According to r²SCAN, Ca2Pd4GaSi3 (space group #115) has a wavelength at the reflectance minimum of 650 nm and a dip reflectance of 67 %.

At the r²SCAN level, LaMgSn2 (space group #121) shows a per-atom electron population of the occupied La(5d) states of 2.3, a centroid of the occupied La 5d PDOS (EF = 0) of -2.14 eV, a per-atom electron population of the occupied La(4f) states of 0.2, a centroid of the occupied La 4f PDOS (EF = 0) of -1.31 eV, a per-atom electron population of the occupied Sn(5s) states of 1.5 and a centroid of the occupied Sn 5s PDOS (EF = 0) of -7.17 eV.

According to r²SCAN, KSb2O4(PO4) (space group #15) has a per-atom electron population of the occupied K(3p) states of 6.0, a potassium 3p band centre (filled states only, valence band top at zero) of -10.88 eV, a per-atom electron population of the occupied Sb(5s) states of 0.7, an antimony 5s band centre (filled states only, valence band top at zero) of -8.22 eV, a per-atom electron population of the occupied Sb(5p) states of 1.1 and an antimony 5p band centre (filled states only, valence band top at zero) of -4.90 eV.

According to r²SCAN, Ni3Sn2 (space group Pnma) has a partial DOS of Ni 3d states at EF per eV and Ni atom of 0.67, a partial DOS of Sn 5s states at EF per eV and Sn atom of 0.048 and a partial DOS of Sn 5p states at EF per eV and Sn atom of 0.34.